Calculated properties

Calculations on AlP (space group F-43m) doped with 3.8×10²⁰ cm⁻³ Zn occupying 1.56% of the Al sublattice (neutral dopants arranged periodically, fixed undoped r2SCAN cell, without spin-orbit interaction) with r²SCAN (remark: the same calculation in HSE06 missed its lab check) yield a hole optical effective mass of 0.704 m_e and a Drude plasma frequency of 0.863 eV.
Calculations on Zr on Hf's site next to interstitial H in monoclinic HfO2 (space group P21/c) (charge 0, spin 1/2, about C1 symmetry, nucleus: O with 3 Hf at 2.13 to 2.26 Å and 1 Zr at 2.17 Å, 2.17 Å from the atom with the most spin) with HSE (remark: this charge is never the stable one) yield a ¹⁷O A-tensor eigenvalue of smallest magnitude of 5.91 MHz, an intermediate-magnitude principal value of the ¹⁷O hyperfine tensor of 8.16 MHz, a ¹⁷O HFC principal value Aii (greatest in magnitude) of -13.6 MHz and a core contribution to the ¹⁷O Fermi contact term of 3.53 MHz.
Calculations on the band of the Si-O stretch of OH bonded to Si (mixed with the bend of OH bonded to Si; motion of the slab's own bonds; 5 modes per cell) at the reacting site before the step O-H* + GaMe3 → O-GaMe2* + CH4 on α-cristobalite SiO2(101) surface with 4.9 single silanol groups per nm² (1.6 nm² surface cell) with r2SCAN+rVV10 (remark: not checked against measurements) yield an IR intensity per cell with the field normal to the surface of 370 km/mol.
Calculations on a C substitutional next to a C substitutional in diamond cubic elemental silicon (space group #227) (total magnetic moment 1 μB for q = -1 and 0 μB for q = -2) with DD-r2SCAN + one-dimensional multiphonon theory with HSE06 coupling (remark: the pair isn't bound at some charges; such values missed their lab check badly, and real capture can be far faster) yield a σn(T = 300 K) for direct multiphonon capture of an electron at a defect of charge -1 of 1.2e-16 cm².
Calculations on the reaction 1/2 O2(g) → O(surface) on initially bare InP(110), after adsorbing 2.0 O per nm² (1.47 nm² cell) with RPBE//r2SCAN+rVV10 (remark: r2SCAN+rVV10 missed its lab check on metals; a rebuilt layer, which a real surface needn't reach) yield a mean ΔE_rxn from zero up to this coverage of -2.47 eV and a mean energy change of the reaction on going from 0.7 nm⁻² to this coverage of -2.92 eV.
Calculations on an adatom of As on free-standing monolayer 2H-MoS2 with HSE (remark: the same atoms are lower as another defect; a charge is only barely stable; such values missed their lab check) yield a (0/-1) charge transition level above the VBM of 2.16 eV, a (0/-1) charge transition level below the CBM of 0.06 eV and a position of the 0/-1 defect transition level relative to E_vac of -4.21 eV.
Calculations on a surface O atom (bonded to 4 La; 1.1 Å below the adsorbate-free surface's top heavy atom) beside reacted EtSH (split into C2H5S (on La) and H (on O)) on clean h-La2O3(0001) surface (0.83 nm⁻² coverage) with HSE06 ΔSCF on r2SCAN+rVV10 geometries (remark: its lab check passed, but had no case like this; the substrate's O line converged slowly; other products may be lower; a little less sure, as it converged slowly) yield a XPS chemical shift of O 1s from the substrate component of -0.28 eV.
Calculations on an ordered monolayer of the phosphonic acid C10H6F17O3P (R-PO(OH)2 → RPO3H* + ½ H2, R = 1H,1H,2H,2H-perfluorodecyl) on bare WC(0001), ending in W (1-molecule cell, 2.73 molecules/nm²) with r2SCAN+rVV10 on rev-vdW-DF2 geometries (remark: not checked against measurements) yield a SAM formation energy per molecule vs the unfunctionalized surface and gas-phase precursor (negative if exothermic) of -3.38 eV and a work function Φ of the uncoated substrate of 5.15 eV.
With r²SCAN, we obtain for O incorporated on the C sublattice next to Ti incorporated on the Si sublattice in 4H-carborundum (4H host, complex of charge +2 spanning the C site (4 Si atoms 1.88–1.90 Å away) and the Si site (4 C atoms 1.88–1.89 Å away)) (remark: such values missed their lab check) a ΔEB(Si 2p) relative to the perfect crystal (initial state, mean of 3 atoms 2.4 Å from the defect centre) of 1.78 eV, an initial-state C 1s core-level shift ΔEB with respect to the perfect crystal for the atom at 2.5 Å from the defect centre of 0.63 eV, a ΔEB(C 1s) relative to the perfect crystal (initial state, mean of 2 atoms 2.6 Å from the defect centre) of 0.64 eV, an initial-state C 1s core-level shift ΔEB with respect to the perfect crystal for the atom at 2.9 Å from the defect centre of 1.27 eV, a ΔEB(C 1s) relative to the perfect crystal (initial state, mean of 2 atoms 3.1 Å from the defect centre) of 1.08 eV and a ΔEB(C 1s) relative to the perfect crystal (initial state, mean of 2 atoms 3.2 Å from the defect centre) of 1.02 eV.
Calculations on AlAs (space group F-43m) doped with 6.8×10²⁰ cm⁻³ Te occupying 3.12% of the As sublattice (neutral dopants arranged periodically, fixed undoped r2SCAN cell, without spin-orbit interaction) with TASK on r2SCAN geometries (remark: not checked against measurements) yield an EF relative to the CB edge (undoped host, rigid bands, equal number of added electrons) of 0.351 eV and a rigid-band DOS at EF of the host at the same n-type carrier concentration of 3.3e+21 per eV per cm³.
With r²SCAN, we obtain for magnesium aluminium oxide (space group #227) (spinel structure, shear on (111) along [11-2], other stresses relaxed) (remark: past the first instability in r2SCAN) a minimum Mg–O distance at maximum stress among atoms that are neighbors in the unstrained crystal of 1.96 Å, a maximum Mg–O bond length at peak stress (bonds as defined in the unstrained crystal) of 2.30 Å, a minimum Al–O distance at maximum stress among atoms that are neighbors in the unstrained crystal of 1.73 Å and a maximum Al–O bond length at peak stress (bonds as defined in the unstrained crystal) of 2.21 Å.
Calculations on gaseous CoOCl (name: chlorooxocobalt) with G0W0@ωB97X-D3(BJ)//ωB97X-D3(BJ) (remark: not checked against measurements) yield a negative of the energy of occupied level 1 relative to vacuum, counted from the highest, degenerate levels grouped of 11.5 eV, a negative of the energy of occupied level 2 relative to vacuum, counted from the highest, degenerate levels grouped of 11.5 eV, a negative of the energy of occupied level 3 relative to vacuum, counted from the highest, degenerate levels grouped of 12.3 eV, a negative of the energy of occupied level 4 relative to vacuum, counted from the highest, degenerate levels grouped of 12.3 eV, a negative of the energy of occupied level 5 relative to vacuum, counted from the highest, degenerate levels grouped of 12.3 eV and a negative of the energy of occupied level 6 relative to vacuum, counted from the highest, degenerate levels grouped of 12.7 eV.
Calculations on substitutional Os on the Pt site at the 1/2⟨110⟩ 60° dislocation in platinum (space group #225) (b = 1/2⟨110⟩, line direction ⟨110⟩, slip plane (111), defect spacing of 8.3 Å along the line) with GGA-PBEsol yield a nearest-neighbor distance of Os in the bulk of 2.73 Å and a net charge on the osmium atom from Löwdin population analysis, in the bulk of 0.18 e.
Calculations on an O atom (bonded to 1 In and 2 Ga; 3.70 Å from the defect) at interstitial H (charge +1; as a hydroxyl; nearest metals Ga at 2.4 Å, Ga at 2.5 Å, Ga at 2.6 Å, Ga at 3.0 Å and Ga at 3.4 Å) in indium gallium oxide (amorphous, 1 In per 5 Ga) with HSE06 on r2SCAN geometries (remark: such values missed their lab check; a learned potential made the glass) yield an electric quadrupole coupling constant C_Q of the O-17 nucleus of 4.30 MHz.
Calculations on Cl incorporated on the O sublattice next to La incorporated on the Al sublattice in sapphire (aluminium oxide) (charge 0, spin 1/2, about C1 symmetry, nucleus: Cl with 3 Al at 2.13 to 2.25 Å and 1 La at 2.61 Å, part of the defect, 2.61 Å from the atom with the most spin) with r2SCAN on HSE06 geometries (remark: this charge is never the stable one) yield a spin density integrated over the atom's Voronoi cell of 0.049 electrons.
With RPBE//r2SCAN+rVV10, we obtain for the reaction 1/2 N2(g) → N(surface) on initially clean W(110) after adsorption of 1.2 N atoms per nm² (0.85 nm² supercell) (remark: r2SCAN+rVV10 missed its lab check) a mean ΔE_rxn from zero up to this coverage of -1.54 eV.
With PBEsol on rescaled r2SCAN geometries, we obtain for cleavage on the (001) plane of CuAu (space group P4/mmm) (L10 structure, cut between atomic planes 1.79 Å apart, with Cu outermost on one side and Au on the other) (remark: not checked against measurements) an ideal work of separation to form two surfaces relaxed with (1×1) periodicity of 3.04 J/m^2, an unrelaxed work of separation (both surfaces combined) of 3.08 J/m^2 and a rigid-block cohesive strength estimated at the separation of maximum traction in r2SCAN of 21.0 GPa.
With ωB97M-V/SMD//B3LYP-D4, we obtain for the third intermediate in the aqueous cleavage of the Si-Si bond of SiF3-Si(SiH3)2GeH3 (a cluster model of SiGe) by HF2⁻ (3 further explicit waters, etchant at 1 mol/L, associative path; at this point: with the bond broken and a new group on the center) an IAO net charge q(Si) of the central atom of 2.10 e and an IAO partial charge of the leaving silicon atom of -0.42 e.
With DFT-LDA, we obtain for Hf0.5Zr0.5O2:Ca (Pca2₁, 6.25% cation-site substitution, 3.12% of O sites vacant for charge balance) (coherent with the (111) plane of the polar phase at 0% biaxial strain, in its own most stable orientation, one SQS supercell (Hf15Zr15Ca2O62)) (remark: not checked against measurements) a total energy difference with respect to the Pca2_1 ferroelectric film of 0.0 meV per formula unit.
With r2SCAN ΔSCF on r2SCAN+rVV10 geometries, we obtain for a surface Al atom (bonded to 3 N, and to Cl of the adsorbate; 1.5 Å below the adsorbate-free surface's top heavy atom) beside reacted BCl3 (split into BCl2F (with F from the slab, with no bond to the surface) and Cl (on Al)) on AlN(10-10), with one F on each top Al and one H on each top N (1.08 nm⁻² coverage) (remark: its lab check passed, but had no case like this; other products may be lower) a XPS chemical shift of Al 2p3/2 from the substrate component of 0.31 eV, an initial-state contribution to the substrate-referenced aluminum 2p3/2 binding-energy shift of 0.11 eV and a final-state contribution to the Al 2p3/2 core-level shift relative to the substrate peak of 0.20 eV.
Calculations on La on Zr's site next to interstitial H in monoclinic ZrO2 (space group P21/c) (charge -1, spin 1/2, about C1 symmetry, nucleus: Zr with 7 O at 2.09 to 2.27 Å, 3.32 Å from the atom with the most spin) with HSE (remark: hardly checked against measurements for such a metal; this charge is never the stable one; much of the isotropic part may be the PAW potential's error; the isotropic part is numerically unsure by about 3 MHz; the orbital term is left out, and may be large; the isotropic part lacks core polarization) yield an isotropic component of the ⁹¹Zr hyperfine tensor of 23.0 MHz.
Calculations on the etch step (*Ge)2(*GeCl)SiCl + Cl2(g) → (*Ge)(*GeCl)SiCl2 + *GeCl (Cl2 breaking the Si-Ge back bond) on Si0.5Ge0.5(100)(2×1) with two Cl per dimer (one on each atom) (reacting Si: initial d(Si-Cl) = 2.04 Å, d(Si-Ge) = 2.38, 2.39, 2.46 Å, 2.39 Å bond broken, 1.22 nm² supercell) with r2SCAN+rVV10 (remark: its k-points omit Γ, so the gap may be too wide; one random arrangement of the alloy) yield a highest occupied orbital energy of the initial slab on the absolute vacuum scale of -6.30 eV, a lowest unoccupied level of the slab relative to the vacuum level before reaction of -4.82 eV, an E_HOMO of the reacted slab (E_vac = 0, any gas product removed) of -6.32 eV and a lowest unoccupied energy level of the slab relative to vacuum after the reaction step and removal of any gaseous product of -4.77 eV.
With rev-vdW-DF2, we obtain for the reaction MoO2I2* → MoOI2* + O* on Mo(110) precovered with 5.3 I per nm² (1.12 nm² cell) (remark: this method missed its lab check on clean surfaces' barriers; the barrier may be too high, as the path starts above the reactants' lowest state; the layer rearranges into a higher form than its reference, and a lower one may exist) an apparent activation barrier, referenced to the gas-phase reactant of -2.19 eV and a change in apparent activation energy relative to the clean surface, both measured from the gas phase of 3.67 eV.
With HSE, we obtain for Sb incorporated on the Ga sublattice in beta-gallia (space group #12) (6-fold O-coordinated Ga site, mean distance 2.00 Å, total magnetic moment 1 μB for q = +1 and 0 μB for q = 0) (remark: one charge is never the lowest (negative U); such energies were too low in their lab check) a vertical defect-to-conduction-band transition energy, initial charge 0 of 2.10 eV.
Calculations on polar orthorhombic (Pca21) ZrO2 with Ti on 12.5% of the cation sites (0% biaxially strained (111) film, disorder represented by a single Zr28Ti4O64 SQS, concerted polarization flip, polar and spacer layers exchanging roles) with HSE06 on r2SCAN+rVV10 geometries yield a calculated E_gap (at the transition state) of 4.83 eV.
With harmonic transition-state theory on optB88-vdW//rev-vdW-DF2, we obtain for the reaction Ru(C6H6)(chd)* → Ru(chd)* + C6H6* on Al-terminated RuAl(100) precovered with 14.9 Al per nm² (1.61 nm² cell, chd: 1,3-cyclohexadiene) (remark: the same calculation in rev-vdW-DF2 missed its lab check on clean surfaces' barriers; the barrier may be too high, as the path starts above the reactants' lowest state; the layer is metastable; DFT didn't follow the whole path; may be too fast, as any rise to the separated fragments isn't counted) a log10(kf/s⁻¹) at 200 °C of -4.1, a log10(kf/s⁻¹) at 300 °C of -1.4, a log10(kf/s⁻¹) at 400 °C of 0.5 and a base-10 logarithm of the reactive sticking coefficient at 300 °C of -10.5.
With rev-vdW-DF2, we obtain for an ordered monolayer of the amine C10H6F17N (R-NH2 → RNH2*, R = 1H,1H,2H,2H-perfluorodecyl) on bare rutile SnO2(110) (1.86 molecules per nm², 2 per cell) (remark: this kind of calculation missed its lab check; sensitive to the slab's thickness; such changes were mostly too negative) a work function change upon coating (vacuum level shift, no band bending) of -1.31 eV.
Calculations on a surface As atom (bonded to 3 Ga, and to Ga of the adsorbate; 0.1 Å below the adsorbate-free surface's top heavy atom) beside intact adsorbed GaMe3 on clean (110)-oriented GaAs surface (0.74 nm⁻² coverage) with r2SCAN ΔSCF on r2SCAN+rVV10 geometries (remark: its lab check passed, but had no case like this; its calibration, in a metal, may not carry over; at best metastable, as a reacted form is lower) yield an As 3d5/2 binding energy (referenced to the vacuum level of the adsorbate-free surface, calibrated to one measured line) of 45.71 eV.
With RPBE//rev-vdW-DF2, we obtain for SiH3 adsorbed on Si-terminated tetragonal WSi2(112) precovered with 14.5 O per nm² (1.24 nm² cell) (remark: the same calculation in rev-vdW-DF2 missed its lab check on clean surfaces; the surface itself rearranges; the layer has a lower arrangement that the search missed; may include a further rebuilding of the surface) an energy of formation from SiH4(g) and H2(g) of 0.65 eV.
With r2SCAN+rVV10 + harmonic transition-state theory on rescaled rev-vdW-DF2 geometries and vibrations, we obtain for inward diffusion of H at the Si-terminated hexagonal MoSi2(10-11) surface (9.8 H atoms per nm² adsorbed (7 per cell), weakest-bound atom only, from the most stable surface site to the most stable site no deeper than 2.15 Å, remaining H left on the surface, over-the-barrier only) (remark: not checked against measurements) a common logarithm of the first-order rate constant (s⁻¹) at 200 °C of -1.5, a common logarithm of the first-order rate constant (s⁻¹) at 300 °C of 1.0 and a common logarithm of the first-order rate constant (s⁻¹) at 400 °C of 2.8.
With HSE06 on r2SCAN geometries, we obtain for O on As's site at the B core of the 30° Shockley partial in BAs (space group F-43m) (Burgers vector 1/6⟨112⟩, line along ⟨110⟩, glide plane (111), core structure: glide set, with its core atoms paired along the line, one defect per 13.5 Å of line) (remark: the same calculation in r2SCAN missed its lab check in Si; an electronic state is unsure) a binding energy to the dislocation (positive = attractive) at a Fermi level 0.12 eV above the VBM of 1.86 eV and a binding energy to the dislocation (positive = attractive) at a Fermi level 1.16 eV above the VBM of 1.70 eV.
With r²SCAN, we obtain for an O atom (bonded to 4 Zn; 3.34 Å from the defect) at an O vacancy (charge +2; the missing O was bonded to 1 Ga and 3 Zn; nearest metals Zn at 1.8 Å, Zn at 2.1 Å, Zn at 2.3 Å, Ga at 2.5 Å and Zn at 3.2 Å) in gallium zinc oxide (amorphous, 1 Ga per 5 Zn) (remark: not checked against measurements; a learned potential made the glass; without the cell's charged background, about 0.2 eV higher per unit of positive charge; with the core hole its sign may differ) an initial-state chemical shift of the O 1s binding energy from its mean in the defect-free film of 0.00 eV and a change in the atom's initial-state O 1s binding energy on introducing the defect of -0.04 eV.